DFT results

crystal  system  theory  isotropic ¹⁴N hyperfine coupling a [MHz]  axial ¹⁴N hyperfine coupling b (A∥ = a + 2b) [MHz]  quadrupole coupling eQVzz/h of ¹⁴N [MHz]  net spin on the atom (in its Voronoi cell) [electrons]
β-Si3N4  platinum dopant on a silicon site, charge -3, spin 1/2, about C1 symmetry, nucleus: N with 3 Si at 1.72 to 1.77 Å, 3.13 Å from the atom with the most spin  DD-PBE0 on HSE06 geometries  7.30  1.58  -2.27  0.038